Task: estimate the GGA-PBE result for a neutral Sr vacancy in SrMg2Sb2 (P-3m1) (30-atom cell).
Answer: mean outward shift of the defect site's first shell of neighbours -0.006 Å and largest shift of a host atom 0.077 Å

Task: estimate the r2SCAN meta-GGA result for a neutral Mg vacancy in Mg8SiGe3 (Pm-3m, no. 221) (periodic cell with 24 atoms).
Answer: mean outward shift of the defect site's first shell of neighbours 0.044 Å and largest shift of a host atom 0.137 Å

Q: What does r2SCAN meta-GGA give for neutral Si on the C site (next to 1 Hf and 3 Si) in HfSi4C5 (I-4, no. 82) (periodic cell with 40 atoms)?
A: The mean outward shift of the defect site's first shell of neighbours is 0.336 Å and the largest shift of a host atom is 0.674 Å.

Task: estimate the GGA-PBEsol result for a neutral Te vacancy (next to 1 Mg and 3 Zn) in MgZn2Te3 (P3m1, no. 156) (periodic cell with 24 atoms).
Answer: mean outward shift of the defect site's first shell of neighbours -0.101 Å and largest shift of a host atom 0.965 Å